First-principles data

Task: estimate the r²SCAN+SOC result for trigonal ZrFe2P2 (P-3m1).
Answer: μ_orb of Fe (spins ∥ [0.50 1 −0.14]) 0.056 μ_B and Fe orbital magnetic moment (spin quantization axis along a) 0.052 μ_B

Task: estimate the r²SCAN+rVV10 result for WO3(001)/Cu3VS4(100).
Answer: ideal work of separation (W_sep) 0.34 J/m^2 and interface dipole Δ 0.86 eV

Q: What does r²SCAN with HSE06 band edges give for a Bi self-interstitial (Bi(i)) in trigonal BaBi2O6 (P-31m) (μ_i fixed by the host's decomposition phases)?
A: The ΔE_f(q = +1) with the Fermi energy at the VBM is 0.16 eV.

Q: What does r2SCAN give for monoclinic Sr2V2O7 (distrontium divanadate) (C2/m) (absolute temperature 300 K)?
A: The phonon frequency below which 50% of the heat is carried is 58 1/cm.

Task: estimate the r²SCAN+SOC result for orthorhombic FeCo2Ge2 (Pmma).
Answer: m_orb(Fe) for M ∥ b 0.059 μ_B and iron orbital moment m_orb for S ∥ c 0.056 μ_B

Task: estimate the r²SCAN+SOC result for free carriers (electrons) in orthorhombic K4P3 (Cmcm) (remark: The undoped crystal's own electrons and holes change the coefficient by 10 μV/K or more up to 10²⁰ per cm³ at 300 K, up to 10²¹ at 600 K and up to 10²¹ at 900 K, and the second set's often at heavier doping and lower temperature too. Those values, of which some even have their sign reversed, hang on the overlap, and on giving electrons and holes the same relaxation time. r2SCAN can close a real gap. HSE06 gives these bands no gap).
Answer: S (600 K, doping 1e+18 cm⁻³) 3 uV/K and S (600 K, doping 1e+19 cm⁻³) 3 uV/K

Task: estimate the HSE06 result for amorphous Se65Sb21Ge8Si6 (remark: a learned potential made the glass).
Answer: theoretical E_gap (excl. tail states) 2.322 eV

Q: What does r²SCAN+U shifted to the HSE06 gap give for FeTi(PO4)2 (P1)?
A: The energy at which direct absorption first reaches 10 per micrometre is 3.90 eV.

Task: estimate the G₀W₀@r²SCAN result for orthorhombic KV2O4(IO3)3 (Ima2) (at the r²SCAN equilibrium geometry).
Answer: theoretical E_gap 3.09 eV

Task: estimate the r²SCAN+rVV10 with HSE06 band edges result for P42/nmc ZrO2(101) on R-3m Bi2Te2S(0001) (remark: this method missed its lab check).
Answer: conduction band offset E_c(film) − E_c(substrate) 2.92 eV

Task: estimate the r2SCAN result for orthorhombic SrAuInGa2 (Imm2).
Answer: electric field gradient V_zz at Au -11.7 ×10²¹ V/m² and EFG asymmetry parameter η at the Au site 0.05

Q: What does r²SCAN+rVV10 shifted to the HSE06 gap give for triclinic C9H6N2O2S (P-1)?
A: The ν_d is 7.4.

Q: What does r2SCAN give for rhombohedral MnPt3Sb8 (R-3)?
A: The electric field gradient V_zz at Pt is -5.65 ×10²¹ V/m² and the EFG asymmetry parameter η at the Pt site is 0.47.

Q: What does r²SCAN+SOC give for tetragonal Cr3CoIr12 (P4/mmm)?
A: The cobalt orbital moment m_orb for S ∥ c is 0.087 μ_B and the orbital moment μ_L of Co with magnetisation parallel to [110] is 0.092 μ_B.

Q: What does r2SCAN give for La6Ru2Au (C2/m)?
A: The absolute value of eQV_zz/h at the gold nucleus is 284 MHz and the highest zero-field quadrupole resonance frequency of the Au nuclei is 146 MHz.

Q: What does r²SCAN with HSE06 band edges give for N on O's site in YAlO3 (Pnma) (site 8d at 0.21 0.54 0.71, in the growth that favours it most) (remark: further charges may be stable)?
A: The ΔE_f(q = +2) with the Fermi energy at the VBM is -0.33 eV and the ΔE_f(q = +1) with the Fermi energy at the VBM is 1.04 eV.

Task: estimate the r2SCAN result for tetragonal La2PtGa10 (I4/mmm).
Answer: electric field gradient V_zz at Pt 4.67 ×10²¹ V/m² and EFG asymmetry parameter η at the Pt site 0.00

Q: What does r2SCAN give for Ca2Mg(CO3)3 (P31c) (at 300 K)?
A: The four-phonon percentage of the total scattering rate of heat-carrying phonons is 11 and the percentage contribution of tunneling to thermal conductivity is 22.

Task: estimate the r²SCAN+SOC result for p-type conduction in orthorhombic Y(NH3)(BH4)3 (yttrium borohydride monoammoniate) (Cmc21).
Answer: maximum S²σ/τ at 600 K 26 ×10¹⁰ W/(m K² s) and maximum S²σ/τ at 900 K 30 ×10¹⁰ W/(m K² s)

Q: What does r²SCAN+rVV10 give for 197Au Mössbauer spectroscopy of orthorhombic AgAu2PS4 (I222)?
A: The Au quadrupole splitting is -4.68 mm/s, the electric field gradient V_zz at Au is -43.4 ×10²¹ V/m² and the EFG asymmetry parameter η at the Au site is 0.30.

Task: estimate the r²SCAN+rVV10 result for cubic ZrO2(111)/InSb(111)A.
Answer: interface dipole Δ -0.48 eV

Q: What does r²SCAN+rVV10 give for amorphous Se73Sb17S10?
A: The average coordination number is 2.190 and the formation energy per atom (E_form) is -0.021 eV per atom.

Task: estimate the r2SCAN result for 193Ir Mössbauer spectroscopy of monoclinic Co3Ir2 (C2/m).
Answer: Ir quadrupole splitting -0.66 mm/s, electric field gradient V_zz at Ir -3.97 ×10²¹ V/m² and EFG asymmetry parameter η at the Ir site 0.66

Task: estimate the r²SCAN+SOC result for SrMnSn (P4/nmm).
Answer: manganese orbital moment m_orb for S ∥ c 0.024 μ_B and Mn orbital magnetic moment (spin quantization axis along a) 0.017 μ_B

Q: What does r2SCAN give for monoclinic Na2ScMoO4 (P2/m)?
A: The minimum spin-wave velocity is 2.2 km s⁻¹.

Q: What does r2SCAN give for orthorhombic WCrB2 (Amm2) (remark: With all its spins parallel, the crystal lies 65 meV per spin above this order in r2SCAN, which is far more than in the model. So its spins don't follow the model, and none of these values can be relied on)?
A: The paramagnetic Curie temperature θ_p is 285 K.

Q: What does r2SCAN give for tetragonal LaY2MgC (P4/mmm)?
A: The ρ × λ (worst axis) is 43.2 ×10⁻¹⁶ Ω m².

Task: estimate the r2SCAN result for rhombohedral Ba2MgB6O12 (R-3) (absolute temperature 600 K).
Answer: specific-heat-weighted anharmonic phonon linewidth in percent of frequency 4.1

Q: What does r2SCAN give for hexagonal BaIrAl9 (P63/mmc)?
A: The electric field gradient V_zz at Ir is -4.61 ×10²¹ V/m² and the EFG asymmetry parameter η at the Ir site is 0.00.

Task: estimate the r2SCAN result for tetragonal CaY2Ru (P4/mmm).
Answer: unscreened plasma frequency 1.12 eV, root-mean-square Fermi velocity 2.15 ×10⁵ m/s, resistivity–mean free path product (ρλ) 95.8 ×10⁻¹⁶ Ω m², smallest intraband plasma frequency 0.92 eV, ħω_p (max) 1.44 eV and best-axis ρλ 68.6 ×10⁻¹⁶ Ω m²

Q: What does r²SCAN with HSE06 band edges give for a Co substitutional on Hf (Co(Hf)) in tetragonal Hf3ZrO8 (I-42m) (4d site at (0, 0.5, 0.25), at the chemical potential limit giving the lowest defect formation energy) (remark: further charges may be stable)?
A: The ΔE_f(q = +3) with the Fermi energy at the VBM is -2.03 eV, the ΔE_f(q = +2) with the Fermi energy at the VBM is -0.76 eV, the ΔE_f(q = +1) with the Fermi energy at the VBM is 0.82 eV, the ΔE_f(q = 0) with the Fermi energy at the VBM is 2.22 eV, the ΔE_f(q = -1) with the Fermi energy at the VBM is 3.82 eV and the ΔE_f(q = -2) with the Fermi energy at the VBM is 6.29 eV.

Task: estimate the r2SCAN result for Zr2Fe7 (C2/m).
Answer: single-crystal elastic constant C33 208 GPa